First-principles data

## La6AsP2Te3 (space group P-1), neutral V_Te (site 1 of 2), calculated in a cell of 36 atoms
r2SCAN+SOC results
density of states within about 0.4 eV of the Fermi level: 0.479 states/eV per atom

## FeSb4 (space group C2), Pt_Fe, 1 out of 6
DFT-HSE06 results
calculated widest gap near the Fermi level: 0.701 eV
calculated gap between filled and empty levels: 0.000 eV

## PuB2C (space group R-3m), neutral V_Pu (15-fold site), 24-atom supercell, elemental reference states
BEEF-vdW results
remark: doubtful: it includes the strain energy of another functional's geometry
defect formation energy: 4.75 eV

## Ag6NiRh2Au3 (space group Cmmm)
PET-OMat-S (machine-learned potential) results
volume: 16.6 Å³/atom